| compound | space group | case | method | remark | substitution energy [eV] |
|---|---|---|---|---|---|
| Nb₃Au | Pm3̄n | Ge_Au, 1 in 8 | r2SCAN+rVV10 | - | -1.08 |
| trirutile nickel tantalate | - | Ca_Ta, 1 in 8 | r2SCAN+rVV10 | doubtful: it includes the strain energy of another functional's geometry | 5.94 |
| stannite-type copper zinc tin sulfide | - | Co_Cu, 1 in 8 | DFT-LDA | doubtful: it includes the strain energy of another functional's geometry | 1.00 |
| zinc-blende BeSe | F-43m | Au substituting for Be, 1 in 27 | HSE | - | 3.54 |
| niobium diarsenide (NbAs₂) | C2/m | Ni_As (8-fold site), 1 in 24 | MACE-MPA-0 (machine-learned potential) | - | 2.24 |
| Sc5Co2As | Fmmm | P substituting for As, 1 in 4 | GGA-PBEsol | - | -0.16 |
| cubic titanium(IV) sulfide | Fd3̄m | P_Ti, 1 in 16 | HSE | doubtful: it includes the strain energy of another functional's geometry | 4.59 |
| wurtzite-stannite CZSiS | - | Ca_Cu, 1 in 8 | GGA-PBEsol | - | -0.81 |